Computed values

Task: estimate the transition-state theory on r2SCAN+rVV10 result for the reaction SiH2Cl2(g) → SiH2Cl* + Cl* (dissociative adsorption; SiH2Cl goes to the Si rest atom and Cl to the Si adatom) at an adatom and the nearest rest atom (bare Si and bare Si) on clean Si(111) 2×2 surface with Si adatoms (1.54 nm² surface cell) (remark: this method missed its lab check on barriers).
Answer: log10 of the rate of crossing the barrier in s⁻¹ (from the gas at 1 Torr, per free site, 400 °C) 1.5, log10 of the rate of crossing the barrier in s⁻¹ (from the gas at 1 Torr, per free site, 600 °C) 1.6, log10 of the rate of crossing the barrier in s⁻¹ (from the gas at 1 Torr, per free site, 800 °C) 1.6, log10 of the rate of crossing the barrier in s⁻¹ (from the gas at 1 Torr, per free site, 1000 °C) 1.7, log10 of the rate constant of crossing the barrier in s⁻¹ (from the adsorbed state, 400 °C) 9.6 and log10 of the rate constant of crossing the barrier in s⁻¹ (from the adsorbed state, 600 °C) 10.0

Q: What does transition-state theory on RPBE//r2SCAN+rVV10 give for the reaction C2H2(g) → C2H2* (addition to dangling bonds; one C atom bonds to each site) at two neighbouring top atoms (bare C and bare C) on 4H-SiC(000-1), otherwise H-terminated (0.98 nm² surface cell) (remark: r2SCAN+rVV10 missed its lab check on barriers; a spin crossing wasn't calculated; its electronic state is in doubt)?
A: The log10 of the rate of crossing the barrier in s⁻¹ (from the gas at 1 Torr, per free site, 1100 °C) is 2.2, the log10 of the rate of crossing the barrier in s⁻¹ (from the gas at 1 Torr, per free site, 1350 °C) is 2.5 and the log10 of the rate of crossing the barrier in s⁻¹ (from the gas at 1 Torr, per free site, 1600 °C) is 2.8.

Task: estimate the transition-state theory on r2SCAN+rVV10 result for the reaction N-SiH2I* + NH3 → N-SiH2(NH2)* + HI (co-reactant's ligand exchange; following N-H* + SiH2I2 → N-SiH2I* + HI; the grafted Si is bonded to one NH of the surface) on β-Si3N4(0001) with 6.0 NH2 and 6.0 NH per nm² (1.50 nm² cell) (remark: this method missed its lab check on barriers; the products lie above the transition state).
Answer: log10 of the rate of crossing the barrier in s⁻¹ (from the gas at 1 Torr, per free site, 100 °C) 0.0, log10 of the rate of crossing the barrier in s⁻¹ (from the gas at 1 Torr, per free site, 200 °C) 0.4, log10 of the rate of crossing the barrier in s⁻¹ (from the gas at 1 Torr, per free site, 300 °C) 0.7, log10 of the rate of crossing the barrier in s⁻¹ (from the gas at 1 Torr, per free site, 400 °C) 0.9, log10 of the rate constant of crossing the barrier in s⁻¹ (from the adsorbed state, 100 °C) 5.8 and log10 of the rate constant of crossing the barrier in s⁻¹ (from the adsorbed state, 200 °C) 7.0

Q: What does transition-state theory on HSE06-D3(BJ)//r2SCAN+rVV10 give for the reaction Ge2H6(g) → GeH3* + GeH3* (dissociative adsorption) at the two atoms of one dimer (bare Si and bare Si) on Si<sub>0.5</sub>Ge<sub>0.5</sub>(001)-(2×1):H, with the reaction site excluded from the H coverage (2.46 nm² surface cell) (remark: r2SCAN+rVV10 missed its lab check on barriers; a lower path may exist; one random arrangement of the alloy)?
A: The log10 of the rate of crossing the barrier in s⁻¹ (from the gas at 1 Torr, per free site, 400 °C) is 1.9, the log10 of the rate of crossing the barrier in s⁻¹ (from the gas at 1 Torr, per free site, 600 °C) is 1.9, the log10 of the rate of crossing the barrier in s⁻¹ (from the gas at 1 Torr, per free site, 800 °C) is 1.9, the log10 of the rate of crossing the barrier in s⁻¹ (from the gas at 1 Torr, per free site, 1000 °C) is 1.9, the log10 of the rate constant of crossing the barrier in s⁻¹ (from the adsorbed state, 400 °C) is 8.0 and the log10 of the rate constant of crossing the barrier in s⁻¹ (from the adsorbed state, 600 °C) is 9.0.

Task: estimate the transition-state theory on HSE06-D3(BJ)//r2SCAN+rVV10 with a CCSD(T) cluster correction result for the etch step (*O)3Si(OH) + HF(g) → (*O)3SiF + H2O(g) (HF replacing OH) on α-quartz SiO2(10-10) with 7.6 vicinal silanols per nm² (1.31 nm² cell) (remark: r2SCAN+rVV10 missed its lab check on barriers).
Answer: log10 of the rate of crossing the barrier in s⁻¹ (from the gas at 1 Torr, per free site, 25 °C) -11.6, log10 of the rate of crossing the barrier in s⁻¹ (from the gas at 1 Torr, per free site, 250 °C) -5.7, log10 of the rate of crossing the barrier in s⁻¹ (from the gas at 1 Torr, per free site, 600 °C) -2.5, log10 of the rate constant of crossing the barrier in s⁻¹ (from the adsorbed state, 25 °C) -10.5, log10 of the rate constant of crossing the barrier in s⁻¹ (from the adsorbed state, 250 °C) -0.7 and log10 of the rate constant of crossing the barrier in s⁻¹ (from the adsorbed state, 600 °C) 4.6

Q: What does transition-state theory on RPBE//r2SCAN+rVV10 give for the reaction SiH4(g) → SiH3* + H* (dissociative adsorption) at the two atoms of one dimer (bare Si and bare Si) on clean Si<sub>0.25</sub>Ge<sub>0.75</sub>(001)-(2×1) strained to Si (−3.0%) (2.36 nm² surface cell) (remark: r2SCAN+rVV10 missed its lab check on barriers; one random arrangement of the alloy)?
A: The log10 of the rate of crossing the barrier in s⁻¹ (from the gas at 1 Torr, per free site, 300 °C) is -1.5, the log10 of the rate of crossing the barrier in s⁻¹ (from the gas at 1 Torr, per free site, 400 °C) is -0.8 and the log10 of the rate of crossing the barrier in s⁻¹ (from the gas at 1 Torr, per free site, 500 °C) is -0.3.

Task: estimate the transition-state theory on HSE06-D3(BJ)//r2SCAN+rVV10 result for the reaction GeH4(g) → GeH3* + H* (dissociative adsorption) at the two atoms of one dimer (bare Ge and bare Ge) on biaxially strained (−3.0%) clean Ge(001)-(2×1) (2.41 nm² surface cell) (remark: r2SCAN+rVV10 missed its lab check on barriers).
Answer: log10 of the rate of crossing the barrier in s⁻¹ (from the gas at 1 Torr, per free site, 300 °C) 0.4, log10 of the rate of crossing the barrier in s⁻¹ (from the gas at 1 Torr, per free site, 400 °C) 0.8, log10 of the rate of crossing the barrier in s⁻¹ (from the gas at 1 Torr, per free site, 500 °C) 1.2, log10 of the rate constant of crossing the barrier in s⁻¹ (from the adsorbed state, 300 °C) 6.1, log10 of the rate constant of crossing the barrier in s⁻¹ (from the adsorbed state, 400 °C) 7.0 and log10 of the rate constant of crossing the barrier in s⁻¹ (from the adsorbed state, 500 °C) 7.7

Task: estimate the transition-state theory on r2SCAN+rVV10 result for the etch step NF3(g) → F (on 1 Si) + NF2 (near the surface, with no covalent bond to it) (NF3 breaking its N-F bond) on bare CoSi2(111), ending in a Si-Co-Si trilayer (1.10 nm² cell) (remark: not checked against measurements; the path was followed in a higher electronic state).
Answer: log10 of the rate of crossing the barrier in s⁻¹ (from the gas at 1 Torr, per free site, 25 °C) 0.5, log10 of the rate of crossing the barrier in s⁻¹ (from the gas at 1 Torr, per free site, 250 °C) 1.8, log10 of the rate of crossing the barrier in s⁻¹ (from the gas at 1 Torr, per free site, 600 °C) 2.6, log10 of the rate constant of crossing the barrier in s⁻¹ (from the adsorbed state, 25 °C) 8.5 and log10 of the rate constant of crossing the barrier in s⁻¹ (from the adsorbed state, 250 °C) 10.4

Q: What does transition-state theory on r2SCAN+rVV10 give for the ligand transfer F* + SiCl3(CH3) → Cl* + SiFCl2(CH3), which hands Cl to the added Al atom (originally bonded to 5 F) on α-AlF<sub>3</sub>(01-12) plus one AlF<sub>3</sub> unit (1.92 nm² surface cell) (remark: this method missed its lab check on barriers; a lower path may exist; the barrier may be largely the molecule's release from another site)?
A: The log10 of the rate of crossing the barrier in s⁻¹ (from the gas at 1 Torr, per free site, 150 °C) is -9.9, the log10 of the rate of crossing the barrier in s⁻¹ (from the gas at 1 Torr, per free site, 250 °C) is -8.0, the log10 of the rate of crossing the barrier in s⁻¹ (from the gas at 1 Torr, per free site, 350 °C) is -6.6, the log10 of the rate constant of crossing the barrier in s⁻¹ (from the adsorbed state, 150 °C) is -6.7, the log10 of the rate constant of crossing the barrier in s⁻¹ (from the adsorbed state, 250 °C) is -3.1 and the log10 of the rate constant of crossing the barrier in s⁻¹ (from the adsorbed state, 350 °C) is -0.7.

Task: estimate the transition-state theory on HSE06-D3(BJ)//r2SCAN+rVV10 result for the reaction Si2H6(g) → Si2H5* + H* (dissociative adsorption) at the two atoms of one dimer (bare Si and bare Si) on bare Si(001)-2×1 surface with one Ga atom buried just below the reaction site (2.36 nm² surface cell) (remark: r2SCAN+rVV10 missed its lab check on barriers).
Answer: log10 of the rate of crossing the barrier in s⁻¹ (from the gas at 1 Torr, per free site, 600 °C) 4.5, log10 of the rate of crossing the barrier in s⁻¹ (from the gas at 1 Torr, per free site, 800 °C) 3.9, log10 of the rate of crossing the barrier in s⁻¹ (from the gas at 1 Torr, per free site, 1000 °C) 3.5, log10 of the rate constant of crossing the barrier in s⁻¹ (from the adsorbed state, 400 °C) 11.1, log10 of the rate constant of crossing the barrier in s⁻¹ (from the adsorbed state, 600 °C) 11.4 and log10 of the rate constant of crossing the barrier in s⁻¹ (from the adsorbed state, 800 °C) 11.5

Task: estimate the transition-state theory on RPBE//r2SCAN+rVV10 result for the etch step CH3F(g) → CH3 (on 2 Cu) + F (on 2 Cu) (CH3F breaking its C-F bond) on clean (100) surface of copper (1.01 nm² surface cell) (remark: not checked against measurements).
Answer: log10 of the rate of crossing the barrier in s⁻¹ (from the gas at 1 Torr, per free site, 25 °C) -20.4, log10 of the rate of crossing the barrier in s⁻¹ (from the gas at 1 Torr, per free site, 250 °C) -10.0 and log10 of the rate of crossing the barrier in s⁻¹ (from the gas at 1 Torr, per free site, 600 °C) -4.1